crystal; system; method; spin-up minus spin-down electron count in the atom's Voronoi cell [electrons]
Si; Pd–H complex (Pd_Si–H_i), charge 0, spin 1/2, about C1 symmetry, nucleus: Pd with 1 H at 1.66 Å and 4 Si at 2.33 to 2.44 Å, part of the defect, 2.41 Å from the atom with the most spin; DD-PBE0 on HSE06 geometries; 0.174